Relaxed structures from a DFT study of interstitial B in a stack of amorphous Al2O3 between Ru(0001) electrodes

They can include metastable forms and reference structures, such as a clean host or a free molecule. Learned potentials proposed many of the starting structures, and made any amorphous part.

A periodic cell (Al56BO84Ru75), relaxed in r2SCAN:
216
Lattice="9.7515 0 0 0.3751 9.7442 0 0.039 -0.5959 27.3026" pbc="T T T"
Ru 3.326 0.391 0.015
Ru 8.553 1.678 0.001
Ru 1.421 2.338 0.028
Ru 3.995 2.938 0.012
Ru 9.336 4.247 0.001
Ru 2.126 4.975 0.029
Ru 0.314 6.818 0.016
Ru 5.509 8.192 0.03
Ru 5.936 1.014 0.051
Ru 0.289 1.224 2.042
Ru 8.161 3.185 2.04
Ru 6.302 5.142 2.026
Ru 7.051 7.737 2.038
Ru 9.676 8.378 2.043
Ru 2.532 9.039 2.034
Ru 7.429 0.583 2.068
Ru 2.919 1.903 2.106
Ru 5.537 2.561 2.072
Ru 1.015 3.827 2.115
Ru 3.666 4.475 2.085
Ru 8.924 5.786 2.068
Ru 1.792 6.448 2.059
Ru 4.407 7.07 2.054
Ru 5.17 9.678 2.065
Ru 3.282 0.366 4.18
Ru 5.926 1.033 4.206
Ru 8.552 1.674 4.184
Ru 1.423 2.313 4.231
Ru 4.05 2.975 4.208
Ru 6.677 3.622 4.2
Ru 9.287 4.273 4.214
Ru 2.163 4.915 4.207
Ru 4.804 5.58 4.178
Ru 7.419 6.223 4.212
Ru 10.024 6.878 4.204
Ru 2.918 7.535 4.181
Ru 5.548 8.167 4.192
Ru 8.181 8.819 4.197
Ru 1.043 9.465 4.209
Ru 4.772 -0.068 6.282
Ru 5.554 2.52 6.319
Ru 3.662 4.503 6.325
Ru 6.282 5.139 6.312
Ru 1.774 6.447 6.313
Ru 4.422 7.073 6.334
Ru 7.396 0.604 6.364
Ru 0.279 1.232 6.363
Ru 2.916 1.856 6.351
Ru 8.201 3.181 6.368
Ru 1.034 3.838 6.366
Ru 8.928 5.77 6.364
Ru 7.038 7.73 6.371
Ru 9.669 8.378 6.365
Ru 2.533 9.042 6.367
Ru 6.758 3.7 8.348
Ru 3.28 0.339 8.435
Ru 8.554 1.603 8.424
Ru 1.461 2.285 8.414
Ru 3.992 3.022 8.418
Ru 2.214 4.97 8.383
Ru 4.783 5.603 8.383
Ru 7.418 6.24 8.411
Ru 0.287 6.869 8.421
Ru 2.881 7.482 8.381
Ru 5.511 8.145 8.423
Ru 8.177 8.804 8.395
Ru 1.079 9.455 8.401
Ru 5.882 0.942 8.474
Ru 9.33 4.288 8.508
B 5.527 2.636 9.679
O 4.729 -0.176 9.961
O 8.752 1.068 10.479
O 6.441 3.286 10.454
Al 2.85 3.932 10.593
O 9.246 4.116 10.834
Al 7.766 7.077 10.79
Al 9.65 2.444 11.095
O 1.726 2.456 11.066
O 7.312 8.718 11.338
Al 5.311 -0.092 11.64
Al 6.112 4.471 11.69
O 6.413 6.179 11.707
Al 7.96 0.391 11.922
O 1.994 5.002 11.882
O 4.374 3.862 11.985
Al 9.957 5.128 12.06
O 9.057 6.669 12.102
O 6.42 1.101 12.425
O 4.028 1.165 12.523
Al 2.377 1.796 12.53
O 9.232 1.952 12.784
O 4.936 8.534 12.825
Al 5.394 2.418 13.05
O 6.852 3.597 13.012
Al 5.706 6.982 13.12
Al 3.16 4.687 13.219
O 9.115 9.188 13.235
O 1.69 0.37 13.263
O 4.352 5.997 13.555
O 9.523 4.481 13.72
Al 8.795 7.53 13.669
Al 3.331 -0.268 13.772
O 2.549 3.011 13.764
Al 9.751 0.657 14.031
Al 8.214 3.223 14.154
O 7.094 7.267 14.248
O 4.992 3.046 14.637
O 2.354 5.331 14.694
O 10.001 7.007 14.883
O 3.33 8.185 14.999
O 8.519 1.615 15.078
Al 0.656 5.236 15.07
O 3.703 0.759 15.25
Al 3.367 2.547 15.315
Al 3.666 6.405 15.275
O 0.565 -0.143 15.57
O 7.432 4.046 15.639
O 5.336 5.969 15.87
Al 5.618 4.153 15.989
Al 6.704 7.325 16.046
Al 1.205 7.903 16.121
O 1.88 2.326 16.412
Al 3.879 9.217 16.435
Al 7.752 0.715 16.481
O 7.973 8.669 16.474
O 3.876 3.722 16.628
O 9.905 4.758 16.605
O 2.578 6.804 16.775
Al 0.908 0.986 16.884
O 6.236 1.41 16.871
O 5.336 8.358 16.916
Al 8.266 4.629 17.138
O 7.601 6.347 17.348
O 2.147 -0.168 17.619
O 9.094 1.205 17.748
O 0.48 8.018 17.743
Al 2.649 3.15 17.817
O 6.136 3.966 17.829
Al 5.649 2.258 18.208
Al 8.54 7.692 18.154
Al 2.975 6.263 18.376
O 3.898 1.996 18.632
O 4.723 6.357 18.625
Al 5.648 7.875 18.585
O 8.654 3.967 18.818
O 2.527 4.663 18.862
O 1.244 2.573 18.998
Al 1.545 8.768 19.006
O 7.226 8.559 19.061
Al 9.22 2.271 19.22
Al 5.614 4.976 19.182
O 6.633 1.661 19.631
O 2.551 7.441 19.59
O 4.901 8.934 19.744
O 9.05 6.799 19.787
Al 1.646 3.876 20.167
Al 8.507 5.14 20.243
O 6.743 5.854 20.181
O 10.036 9.166 20.154
Al 6.13 0.007 20.292
Al 3.416 1.479 20.255
O 5.013 3.823 20.295
O 2.237 0.166 20.465
Al 3.577 8.247 20.824
O 9.424 1.828 21.035
Al 6.245 2.863 20.956
Al 8.893 8.068 21.083
O 2.684 2.869 21.159
O 7.771 3.786 21.177
O 0.506 4.754 21.173
O 4.818 1.032 21.294
O 7.259 -0.426 21.592
Al 0.711 0.368 21.562
O 4.869 7.3 21.794
Al 6.291 6.22 21.862
O 7.956 6.776 22.288
O 2.579 8.083 22.311
Al 8.417 2.602 22.366
O 6.496 2.362 22.62
O 9.881 8.794 22.584
Al 2.64 2.715 22.895
O 1.641 1.264 23.012
Al 0.582 4.791 22.962
Al 5.026 0.939 23.071
O 5.948 5.052 23.132
Al 7.94 -0.165 23.352
Al 4.118 7.739 23.399
O 4.206 2.433 23.583
O 9.091 3.759 23.568
O 2.131 4.233 23.581
Al 1.444 7.76 23.645
O 3.778 -0.228 23.716
O 8.668 1.388 23.702
O 0.392 6.34 23.732
Al 5.647 3.451 23.894
O 6.281 0.214 23.979
Al 8.45 6.695 24.012
O 2.958 6.752 24.347
O 5.629 7.423 24.336
Al 2.27 0.392 24.449
O 8.262 8.299 24.668
Al 5.914 5.796 24.898
Al 8.548 2.675 25.007
Al 2.873 5.118 25.033
O 1.504 8.934 24.958
O 4.616 4.594 25.097
O 7.637 5.69 25.146
O 6.8 3.034 25.151
Al 6.527 8.724 25.204
O 2.8 1.347 25.806
Ru 1.092 8.851 27.208
Ru 6.703 3.005 27.263
Ru 4.802 4.94 27.285
Ru 7.509 5.655 27.281
Ru 2.971 6.937 27.289
Ru 8.242 8.265 27.27

A periodic cell (Al56BO84Ru75), relaxed in r2SCAN:
216
Lattice="9.7515 0 0 0.3751 9.7442 0 0.039 -0.5959 27.3026" pbc="T T T"
Ru 3.302 0.401 0.046
Ru 8.535 1.694 0.031
Ru 3.975 2.954 0.037
Ru 9.315 4.261 0.028
Ru 4.742 5.542 0.01
Ru 7.455 6.265 0.003
Ru 2.911 7.547 0.011
Ru 8.183 8.876 0.006
Ru 5.919 1.025 0.076
Ru 1.399 2.352 0.053
Ru 2.114 4.988 0.059
Ru 0.294 6.831 0.05
Ru 5.487 8.211 0.052
Ru 7.408 0.599 2.099
Ru 0.267 1.238 2.071
Ru 2.896 1.914 2.134
Ru 5.515 2.577 2.104
Ru 8.137 3.201 2.07
Ru 0.992 3.841 2.144
Ru 3.646 4.49 2.116
Ru 6.282 5.152 2.053
Ru 8.901 5.801 2.105
Ru 1.768 6.461 2.092
Ru 4.386 7.086 2.079
Ru 7.03 7.75 2.064
Ru 9.656 8.393 2.081
Ru 2.51 9.056 2.065
Ru 5.147 9.691 2.089
Ru 3.26 0.383 4.226
Ru 5.902 1.047 4.235
Ru 8.53 1.693 4.225
Ru 4.027 2.986 4.242
Ru 6.649 3.636 4.243
Ru 2.135 4.93 4.242
Ru 4.781 5.595 4.214
Ru 7.39 6.238 4.245
Ru 10.001 6.892 4.243
Ru 2.897 7.55 4.209
Ru 5.524 8.178 4.222
Ru 8.156 8.832 4.234
Ru 1.395 2.326 4.265
Ru 9.261 4.284 4.254
Ru 1.018 9.484 4.251
Ru 4.746 -0.059 6.331
Ru 6.255 5.149 6.341
Ru 1.747 6.459 6.349
Ru 7.394 0.619 6.38
Ru 0.25 1.254 6.416
Ru 2.887 1.88 6.404
Ru 5.532 2.543 6.36
Ru 8.144 3.201 6.425
Ru 1.005 3.85 6.408
Ru 3.646 4.517 6.356
Ru 8.886 5.79 6.413
Ru 4.386 7.088 6.371
Ru 7.016 7.74 6.411
Ru 9.646 8.395 6.408
Ru 2.504 9.059 6.402
Ru 5.855 0.925 8.417
Ru 3.981 3.038 8.434
Ru 2.185 4.966 8.42
Ru 4.748 5.601 8.422
Ru 2.846 7.492 8.417
Ru 8.162 8.826 8.446
Ru 1.044 9.475 8.447
Ru 3.261 0.349 8.481
Ru 8.498 1.627 8.483
Ru 1.44 2.307 8.478
Ru 6.682 3.731 8.54
Ru 9.277 4.316 8.512
Ru 7.391 6.237 8.468
Ru 10.009 6.876 8.464
Ru 5.475 8.155 8.456
B 5.572 2.629 9.834
O 5.04 9.513 9.937
O 8.575 1.199 10.541
Al 2.754 3.981 10.68
Al 7.862 7.281 10.829
O 5.664 1.931 10.939
O 1.599 2.486 11.04
O 9.011 4.194 11.018
Al 9.57 2.489 11.143
Al 7.119 4.456 11.098
O 7.329 8.904 11.278
O 6.616 6.154 11.581
Al 5.317 0.066 11.683
O 4.023 3.679 11.913
O 1.9 5.051 11.921
Al 7.891 0.514 12.113
O 9.114 6.79 12.122
Al 9.933 5.226 12.166
O 3.962 1.084 12.51
Al 2.381 1.818 12.488
O 6.95 3.595 12.673
O 4.964 8.473 12.714
O 9.179 1.956 12.808
Al 5.403 2.548 12.75
O 6.41 0.984 12.954
Al 5.714 6.878 12.964
O 1.673 0.369 13.21
Al 3.158 4.59 13.235
O 9.131 9.206 13.287
O 4.317 5.972 13.462
Al 3.363 -0.286 13.679
O 9.484 4.501 13.739
Al 8.788 7.566 13.736
O 2.378 2.956 13.8
Al 0.061 0.656 14.047
Al 8.187 3.183 14.066
O 7.074 7.215 14.19
O 4.889 3.217 14.386
O 2.37 5.267 14.733
O 10.022 6.976 14.891
O 3.333 8.182 14.933
O 8.618 1.642 15.11
Al 0.653 5.191 15.102
O 3.722 0.746 15.2
Al 3.38 2.511 15.234
Al 3.668 6.416 15.176
O 7.368 4.017 15.507
O 0.61 -0.162 15.572
Al 5.59 4.149 15.831
O 5.302 5.957 15.818
Al 6.67 7.31 15.981
Al 1.227 7.887 16.104
Al 7.778 0.704 16.433
O 1.915 2.323 16.415
O 7.986 8.648 16.411
Al 3.874 9.208 16.372
O 4.014 3.559 16.617
O 9.8 4.714 16.596
O 2.607 6.817 16.746
O 6.277 1.421 16.831
Al 0.925 0.99 16.869
O 5.337 8.362 16.873
Al 8.147 4.567 17.104
O 7.558 6.341 17.313
O 2.165 -0.177 17.612
O 0.485 7.986 17.722
O 9.119 1.176 17.752
Al 2.72 3.096 17.8
O 6.254 3.997 17.771
Al 5.672 2.29 18.144
Al 8.534 7.673 18.089
Al 3.016 6.263 18.34
Al 5.666 7.894 18.538
O 3.943 1.971 18.642
O 4.759 6.363 18.595
O 8.671 3.946 18.82
O 2.569 4.647 18.799
O 1.286 2.553 19.006
O 7.252 8.572 19.014
Al 1.555 8.735 18.965
Al 5.684 4.997 19.124
Al 9.254 2.262 19.199
O 6.652 1.673 19.597
O 2.583 7.431 19.576
O 4.938 8.914 19.749
O 9.066 6.799 19.771
Al 1.688 3.885 20.131
O 10.084 9.161 20.146
O 5.063 3.84 20.227
Al 8.538 5.132 20.212
O 6.775 5.865 20.172
Al 6.16 0.017 20.253
Al 3.442 1.48 20.256
O 2.284 0.164 20.509
Al 3.601 8.243 20.824
Al 6.273 2.87 20.921
O 9.436 1.827 21.033
Al 8.918 8.075 21.051
O 2.727 2.893 21.153
O 7.791 3.812 21.19
O 0.549 4.755 21.159
O 4.851 1.042 21.283
Al 0.736 0.376 21.544
O 7.29 -0.416 21.561
Al 6.317 6.22 21.844
O 4.903 7.313 21.834
O 7.963 6.795 22.304
O 2.602 8.052 22.323
Al 8.436 2.613 22.357
O 6.505 2.387 22.607
O 9.903 8.806 22.58
Al 2.657 2.734 22.884
Al 0.601 4.804 22.948
O 1.65 1.29 23.022
Al 5.03 0.945 23.053
O 5.955 5.074 23.147
Al 7.954 -0.16 23.323
Al 4.126 7.748 23.424
O 4.216 2.44 23.592
O 9.113 3.77 23.571
O 2.146 4.246 23.592
Al 1.451 7.775 23.65
O 3.78 -0.213 23.726
O 8.666 1.399 23.705
O 0.405 6.347 23.741
O 6.29 0.211 23.949
Al 5.664 3.452 23.884
Al 8.465 6.709 24.017
O 2.963 6.771 24.395
O 5.602 7.444 24.441
Al 2.275 0.413 24.454
O 8.276 8.317 24.669
Al 5.928 5.793 24.886
Al 8.554 2.688 24.998
Al 2.879 5.126 25.044
O 1.51 8.952 24.971
O 4.625 4.607 25.124
O 6.807 3.052 25.163
O 7.646 5.719 25.172
Al 6.559 8.762 25.211
O 2.791 1.344 25.843
Ru 1.074 8.863 27.231
Ru 6.691 3.021 27.283

A periodic cell (Al56BO84Ru75), relaxed in r2SCAN:
216
Lattice="9.7515 0 0 0.3751 9.7442 0 0.039 -0.5959 27.3026" pbc="T T T"
Ru 3.289 0.368 -0.001
Ru 5.9 0.992 0.033
Ru 1.381 2.321 0.011
Ru 2.091 4.952 0.01
Ru 5.469 8.171 0.01
Ru 7.391 0.559 2.041
Ru 0.244 1.203 2.025
Ru 8.12 3.16 2.019
Ru 6.262 5.119 2.002
Ru 1.753 6.426 2.039
Ru 4.366 7.047 2.032
Ru 7.011 7.714 2.014
Ru 9.638 8.355 2.029
Ru 2.497 9.015 2.013
Ru 2.885 1.878 2.086
Ru 5.493 2.539 2.055
Ru 0.971 3.804 2.097
Ru 3.626 4.454 2.06
Ru 8.885 5.766 2.051
Ru 5.128 9.654 2.052
Ru 3.239 0.341 4.173
Ru 5.885 1.011 4.188
Ru 8.509 1.657 4.177
Ru 1.37 2.284 4.198
Ru 4.006 2.953 4.202
Ru 6.633 3.602 4.175
Ru 9.23 4.244 4.195
Ru 2.118 4.896 4.173
Ru 4.771 5.541 4.164
Ru 7.368 6.186 4.181
Ru 9.985 6.848 4.184
Ru 2.873 7.511 4.168
Ru 5.505 8.136 4.172
Ru 8.135 8.796 4.176
Ru 0.99 9.442 4.178
Ru 4.734 -0.108 6.288
Ru 7.39 0.554 6.308
Ru 0.233 1.212 6.349
Ru 2.861 1.847 6.3
Ru 5.508 2.517 6.316
Ru 0.98 3.802 6.337
Ru 3.6 4.503 6.272
Ru 6.238 5.091 6.325
Ru 8.874 5.754 6.335
Ru 1.726 6.406 6.293
Ru 4.365 7.044 6.315
Ru 6.999 7.695 6.318
Ru 9.61 8.348 6.337
Ru 2.477 8.995 6.311
Ru 8.112 3.149 6.369
Ru 5.884 0.881 8.323
Ru 5.461 8.089 8.339
Ru 3.203 0.259 8.352
Ru 8.522 1.58 8.437
Ru 1.373 2.294 8.388
Ru 3.911 2.962 8.372
Ru 6.597 3.602 8.415
Ru 9.276 4.253 8.427
Ru 2.129 4.911 8.385
Ru 4.726 5.565 8.377
Ru 7.377 6.214 8.394
Ru 9.997 6.834 8.411
Ru 2.875 7.49 8.373
Ru 8.117 8.747 8.383
Ru 1.004 9.408 8.373
B 4.387 1.671 9.753
O 6.467 3.487 10.317
O 5.132 0.849 10.44
O 8.658 1.221 10.528
Al 2.865 3.943 10.656
Al 7.909 7.328 10.827
O 1.681 2.516 11.125
Al 9.646 2.531 11.135
O 9.04 4.235 11.129
Al 7.237 4.512 11.435
O 7.334 8.888 11.466
O 6.687 6.208 11.649
O 1.995 5.061 11.911
Al 5.432 0.056 12.001
O 4.125 3.663 11.974
Al 8.005 0.576 12.068
O 9.19 6.825 12.146
Al 0.281 5.264 12.204
Al 2.452 1.871 12.572
O 4.054 1.142 12.698
O 6.506 1.263 12.733
O 9.239 2.001 12.82
Al 5.45 2.726 12.925
O 5.005 8.504 12.901
O 6.988 3.749 12.99
Al 5.792 6.891 13.048
Al 3.187 4.651 13.246
O 1.72 0.424 13.278
O 9.146 9.279 13.324
O 4.382 5.992 13.506
Al 8.849 7.618 13.745
Al 3.358 -0.226 13.815
O 9.564 4.561 13.805
O 2.451 3.026 13.867
Al 0.085 0.723 14.082
Al 8.27 3.269 14.209
O 7.147 7.25 14.244
O 4.956 3.234 14.551
O 2.404 5.354 14.722
O 0.32 7.056 14.921
O 3.321 8.227 15.034
O 8.63 1.694 15.144
Al 0.714 5.288 15.154
Al 3.711 6.448 15.236
O 3.745 0.793 15.316
Al 3.403 2.573 15.324
O 0.622 -0.095 15.608
O 7.443 4.074 15.653
O 5.356 6.006 15.859
Al 5.638 4.201 15.971
Al 6.726 7.352 16.029
Al 1.3 7.955 16.131
Al 7.805 0.745 16.482
O 1.918 2.365 16.459
O 8.011 8.696 16.454
Al 3.92 9.247 16.477
O 3.973 3.676 16.679
O 9.901 4.808 16.663
O 6.287 1.45 16.848
O 2.625 6.814 16.784
Al 0.946 1.026 16.924
O 5.377 8.378 16.927
Al 8.253 4.648 17.17
O 7.597 6.383 17.36
O 2.181 -0.153 17.654
O 0.52 8.032 17.742
O 9.124 1.21 17.782
Al 2.707 3.147 17.848
O 6.205 3.999 17.843
Al 8.577 7.716 18.131
Al 5.676 2.285 18.18
Al 3.004 6.27 18.38
O 4.748 6.364 18.623
Al 5.705 7.862 18.585
O 3.94 1.993 18.659
O 8.685 3.974 18.844
O 2.561 4.668 18.87
O 1.28 2.569 19.028
Al 1.569 8.767 19.014
O 7.273 8.585 19.056
Al 9.251 2.283 19.233
Al 5.639 4.993 19.185
O 6.636 1.683 19.627
O 2.572 7.438 19.603
O 9.079 6.807 19.785
O 4.94 8.909 19.751
Al 1.672 3.891 20.174
Al 8.532 5.154 20.247
O 6.768 5.881 20.175
O 10.058 9.176 20.157
Al 6.147 0.022 20.28
Al 3.426 1.482 20.266
O 5.028 3.864 20.316
O 2.262 0.161 20.486
Al 3.603 8.244 20.829
Al 6.26 2.883 20.945
O 9.431 1.834 21.044
Al 8.901 8.08 21.063
O 2.705 2.878 21.171
O 7.78 3.812 21.192
O 0.525 4.76 21.182
O 4.824 1.022 21.294
O 7.275 -0.416 21.584
Al 0.721 0.371 21.559
O 4.883 7.299 21.819
Al 6.301 6.216 21.854
O 7.957 6.782 22.291
O 2.591 8.069 22.318
Al 8.419 2.605 22.363
O 6.499 2.368 22.609
O 9.888 8.791 22.582
Al 2.643 2.713 22.9
O 1.639 1.265 23.013
Al 0.583 4.788 22.966
Al 5.02 0.931 23.063
O 5.948 5.056 23.134
Al 7.943 -0.17 23.337
Al 4.114 7.733 23.412
O 4.207 2.424 23.588
O 9.094 3.755 23.573
O 2.129 4.227 23.588
Al 1.439 7.756 23.636
O 3.776 -0.232 23.727
O 8.664 1.384 23.699
O 0.391 6.335 23.74
Al 5.646 3.445 23.876
O 6.283 0.207 23.959
Al 8.451 6.695 24.007
Al 2.261 0.384 24.44
O 2.951 6.752 24.366
O 5.609 7.422 24.382
O 8.26 8.297 24.665
Al 5.913 5.782 24.886
Al 8.54 2.668 24.996
Al 2.867 5.111 25.03
O 1.492 8.93 24.954
O 6.79 3.029 25.14
O 4.609 4.588 25.088
O 7.636 5.686 25.14
Al 6.531 8.734 25.195
O 2.778 1.34 25.801
Ru 6.669 2.982 27.242
Ru 1.059 8.828 27.187
Ru 8.557 1.064 27.285
Ru 3.999 2.325 27.297
Ru 9.338 3.633 27.292
Ru 4.767 4.912 27.269
Ru 7.48 5.633 27.263
Ru 0.321 6.198 27.297
Ru 2.939 6.925 27.264
Ru 8.208 8.242 27.255
